At the LDA level, Sc_{Bi}× in Sc₄BiSe₃ in Pmmm (32-atom cell, from the pure elements) (remark: doubtful: it includes the strain energy of another functional's geometry) shows a ΔE_f of 3.4 eV.
At the r2SCAN level, RuAl₂ in I4/mmm (remark: doubtful: two programs disagree under PBEsol) shows an optical extinction coefficient at a wavelength of 589 nm of 0.977.
According to r2SCAN, V_{Nb}× in ordered Ta₀.₆Nb₀.₄N in P-6m2 (40-atom cell, from the pure elements) has a ΔE_f of 4.0 eV.
According to HSE06, HfTa₃WC₅ (110) in I4mm (8.9 Å film) has a DOS within ~0.2 eV of E_F of 0.252 states/eV per atom.
At the SCAN level, BaSr₂Zr₂PbO₉ in P3m1 shows a cell volume per atom of 15 Å^3/atom.
At the PBEsol level, V_{N}× (site 2 of 2) in Ti₅CN₄ in I4/mmm (50-atom cell, from the pure elements) shows a ΔE_f of 2.8 eV.
At the TM level, the (001) surface of BaTiO3 in C2/c (5.9 Å film) shows a VBM depth below vacuum of 5.4 eV.
At the r2SCAN level, V_{S}× (site 5 of 5) in ordered W₀.₇₅Mo₀.₂₅S₁.₂₅Te₀.₇₅ in Pm (24-atom cell) (remark: doubtful) shows a net spin magnetization integrated over the cell of 0.125 Bohr magnetons and a maximum local spin moment of 0.141 Bohr magnetons.
According to r2SCAN+SOC, BaPt₃As (110) in Cmcm (10.9 Å film) has an electron work function of 3.5 eV.
According to LDA, Sn₃Cl₈ in P2₁/c (remark: doubtful: it includes the strain energy of another functional's geometry) has an E_f of -1.1 eV/atom.
At the r2SCAN+D4 level, La4Cs4SeS3Te4 in R3m shows a calculated energy band gap of 2.0 eV.
At the r2SCAN level, Zr₁₂In₂BiSb in Fm-3 shows a cell volume per atom of 23 Å^3/atom.
According to r2SCAN, a (0001) film of MgFe₆Ge₄ (about 13 Å thick (on the ordered crystal's own axes)) has a DOS within ~0.2 eV of E_F of 0.474 states/eV per atom, a spin polarization near the Fermi level of -1.96 % and a maximum local spin moment of 2.569 Bohr magnetons.
At the HSE06 level, the (100) surface of Ca2CuO2Cl2 in I4/mmm (9.6 Å film) shows a DOS within ~0.2 eV of E_F of 0.091 states/eV per atom.
At the r2SCAN level, O_{F} (2-fold site) in AgBF₅ in P4/n (2.5% O) shows a DOS within ~0.4 eV of E_F of 0.194 states/eV per atom.
According to PBEsol, LaYAgCu in P4mm has a min. optical phonon freq. at Γ (imag. as negative) of 69.76 cm⁻¹.
At the HISS level, Ge_{Al} in Au₆CuAl₂ in Fmmm (1 in 6) shows a DOS within ~0.4 eV of E_F of 0.246 states/eV per atom.
At the r2SCAN level, Ru₃CuAl₂ (10-10) in P-3m1 (3.6 Å film) shows a γ_surf of 2.6 J/m².
According to HSE12s, Ba₂GeO₂Te₂ (110) in P2₁/m (9.3 Å film) has an electron affinity of 1.8 eV.
At the HSE06 level, V₅Al (100) in Cmmm (4.3 Å film) shows a DOS within ~0.2 eV of E_F of 0.717 states/eV per atom.
At the PET-MAD-S 1.6 (machine-learned potential) level, a Bi-on-Al substitution (site 1 of 2) in D022 vanadium trialuminide (1 out of 27) shows a substitution energy of 3.2 eV.
At the r2SCAN level, Al₆PAs₅ (100) in C2 (6.0 Å film) shows an electron affinity of 5.0 eV.
According to r2SCAN, Ru_{Nb}× in ZrNbRu₂ in Fm-3m (32-atom cell) has a DOS within ~0.4 eV of E_F of 0.745 states/eV per atom.
According to EAM (force field), the (110) surface of Ti2CoCu in P4mm (4.3 Å film) has a γ_surf of 1.6 J/m².